reaction Ni(EtCp)* + H* → Ni* + EtCpH* on Ni(111), EtCpH: 1-ethylcyclopentadiene / harmonic transition-state theory on rev-vdW-DF2 (remark: this method missed its lab check on barriers; only an estimate, as no saddle converged) / log10 of the site-normalized forward rate constant in s⁻¹ at unit coverages, 200 °C: -0.6 / log10 of the site-normalized forward rate constant in s⁻¹ at unit coverages, 300 °C: 1.8 / log10 of the site-normalized forward rate constant in s⁻¹ at unit coverages, 400 °C: 3.5 / log₁₀(k_−1/s⁻¹), reverse step, per site with θ = 1 for each reacting adsorbate, T = 300 °C: 10.5
dissociation of adsorbed CH3CH(CH3)OH into adsorbed CH3CH(CH3)O and H on Ru(0001) / harmonic transition-state theory on optB88-vdW//rev-vdW-DF2 (remark: the same calculation in rev-vdW-DF2 missed its lab check on barriers) / log₁₀ of the forward rate constant k_f (s⁻¹) at 200 °C: 7.1 / log₁₀ of the forward rate constant k_f (s⁻¹) at 300 °C: 8.1 / log₁₀ of the forward rate constant k_f (s⁻¹) at 400 °C: 8.8 / log₁₀(k_−1/s⁻¹), reverse step, per site with θ = 1 for each reacting adsorbate, T = 300 °C: 1.2 / log10 of the fraction of gas-phase collisions with the surface that lead to reaction at 300 °C: -0.5
OH* → H* + O* on Mo(321) / harmonic transition-state theory on rev-vdW-DF2 (remark: this method missed its lab check on barriers) / log₁₀ of the forward rate constant k_f (s⁻¹) at 200 °C: 5.7 / log₁₀ of the forward rate constant k_f (s⁻¹) at 300 °C: 7.0 / log₁₀ of the forward rate constant k_f (s⁻¹) at 400 °C: 7.8 / log₁₀(k_−1/s⁻¹), reverse step, per site with θ = 1 for each reacting adsorbate, T = 300 °C: -0.5
surface reaction CHOH_ads → COH_ads + H_ads on CoAl(110), Al/Co termination / harmonic transition-state theory on RPBE//rev-vdW-DF2 (remark: no saddle, as the path falls straight to the products) / log₁₀ of the forward rate constant k_f (s⁻¹) at 200 °C: 13.0 / log₁₀ of the forward rate constant k_f (s⁻¹) at 300 °C: 13.1 / log₁₀ of the forward rate constant k_f (s⁻¹) at 400 °C: 13.1 / log₁₀(k_−1/s⁻¹), reverse step, per site with θ = 1 for each reacting adsorbate, T = 300 °C: 2.9
surface reaction SiHCH2CHCH2_ads → CH2CHCH2_ads + SiH_ads at the Ni/Si-terminated (111) surface of NiSi / harmonic transition-state theory on RPBE//rev-vdW-DF2 (remark: the surface itself rearranges) / log₁₀ of the forward rate constant k_f (s⁻¹) at 200 °C: 4.8 / log₁₀ of the forward rate constant k_f (s⁻¹) at 300 °C: 6.5 / log₁₀ of the forward rate constant k_f (s⁻¹) at 400 °C: 7.6
the reaction CH3* → CH2* + H* on N/Ti-terminated TiN(100) / harmonic transition-state theory on r²SCAN+rVV10//rev-vdW-DF2 (remark: the same calculation in rev-vdW-DF2 missed its lab check on barriers; a much lower path may exist) / log₁₀ of the forward rate constant k_f (s⁻¹) at 200 °C: -11.9 / log₁₀ of the forward rate constant k_f (s⁻¹) at 300 °C: -7.7 / log₁₀ of the forward rate constant k_f (s⁻¹) at 400 °C: -4.8 / log₁₀(k_−1/s⁻¹), reverse step, per site with θ = 1 for each reacting adsorbate, T = 300 °C: 6.3
surface step CH3CH(CH3)N* + O* → CH3C(CH3)N* + OH* on the (111) face of copper / harmonic transition-state theory on rev-vdW-DF2 (remark: this method missed its lab check on barriers) / log10 of the site-normalized forward rate constant in s⁻¹ at unit coverages, 200 °C: 5.3 / log10 of the site-normalized forward rate constant in s⁻¹ at unit coverages, 300 °C: 6.7 / log10 of the site-normalized forward rate constant in s⁻¹ at unit coverages, 400 °C: 7.7 / log₁₀(k_−1/s⁻¹), reverse step, per site with θ = 1 for each reacting adsorbate, T = 300 °C: -0.6
dissociation of adsorbed HCHO into adsorbed HCO and H on Co(0001) / harmonic transition-state theory on RPBE//rev-vdW-DF2 / log₁₀ of the forward rate constant k_f (s⁻¹) at 200 °C: 11.6 / log₁₀ of the forward rate constant k_f (s⁻¹) at 300 °C: 11.9 / log₁₀ of the forward rate constant k_f (s⁻¹) at 400 °C: 12.1 / log₁₀(k_−1/s⁻¹), reverse step, per site with θ = 1 for each reacting adsorbate, T = 300 °C: 9.0 / log10 of the fraction of gas-phase collisions with the surface that lead to reaction at 300 °C: -3.4
dissociation of adsorbed CH2C(CH2)O into adsorbed CH2C(CH)O and H on Ir(111) / harmonic transition-state theory on optB88-vdW//rev-vdW-DF2 (remark: the same calculation in rev-vdW-DF2 missed its lab check on barriers) / log₁₀ of the forward rate constant k_f (s⁻¹) at 200 °C: 3.0 / log₁₀ of the forward rate constant k_f (s⁻¹) at 300 °C: 4.9 / log₁₀ of the forward rate constant k_f (s⁻¹) at 400 °C: 6.3 / log₁₀(k_−1/s⁻¹), reverse step, per site with θ = 1 for each reacting adsorbate, T = 300 °C: 7.9
surface reaction CH3OH_ads → CH3O_ads + H_ads on CoSi2(110), Co/Si termination / harmonic transition-state theory on RPBE//rev-vdW-DF2 / log₁₀ of the forward rate constant k_f (s⁻¹) at 200 °C: 8.1 / log₁₀ of the forward rate constant k_f (s⁻¹) at 300 °C: 8.9 / log₁₀ of the forward rate constant k_f (s⁻¹) at 400 °C: 9.5 / log₁₀(k_−1/s⁻¹), reverse step, per site with θ = 1 for each reacting adsorbate, T = 300 °C: 2.1 / log10 of the fraction of gas-phase collisions with the surface that lead to reaction at 300 °C: -6.2
SiHOC(CH3)(CHC(CH3)(O))* → acac* + SiH* on the Si-terminated PtSi(011) surface (b < a < c), acac: acetylacetonate / harmonic transition-state theory on RPBE//rev-vdW-DF2 (remark: a much lower path may exist) / log₁₀ of the forward rate constant k_f (s⁻¹) at 200 °C: 0.1 / log₁₀ of the forward rate constant k_f (s⁻¹) at 300 °C: 2.7 / log₁₀ of the forward rate constant k_f (s⁻¹) at 400 °C: 4.5 / log₁₀(k_−1/s⁻¹), reverse step, per site with θ = 1 for each reacting adsorbate, T = 300 °C: 3.4
reaction Ta(N(CH3)2)3N* → Ta(N(CH3)2)2N* + N(CH3)2* on N-terminated ε-TaN(10-11) / harmonic transition-state theory on rev-vdW-DF2 (remark: this method missed its lab check on barriers) / log₁₀ of the forward rate constant k_f (s⁻¹) at 200 °C: 8.6 / log₁₀ of the forward rate constant k_f (s⁻¹) at 300 °C: 9.1 / log₁₀ of the forward rate constant k_f (s⁻¹) at 400 °C: 9.5 / log₁₀(k_−1/s⁻¹), reverse step, per site with θ = 1 for each reacting adsorbate, T = 300 °C: 0.5